Computed values

Q: What does DFT (PBE) give for Co2GaAl (P4/mmm) (-1% biaxial strain in the (110) plane) (remark: without LO-TO splitting)?
A: The highest Γ-point phonon frequency is 365 cm⁻¹.

Task: estimate the PBE+U result for MnNi<sub>2</sub>B<sub>2</sub>O<sub>6</sub> (Pnnm, no. 58).
Answer: lattice parameter a 4.607 Å, b 5.581 Å and length of lattice vector c 8.340 Å

Task: estimate the DFT (PBEsol) result for TaPbSe<sub>2</sub> (P-6m2, no. 187) (-2% uniaxial strain along [11-20]).
Answer: lowest optical phonon frequency at Γ (imaginary shown as negative) 20.23 cm⁻¹

Q: What does DFT-LDA give for Sr2IrO4 (I4/mmm) (at 3 GPa)?
A: The density of electronic states g(E) within roughly 0.2 eV on either side of the Fermi level is 0.475 states/eV per atom.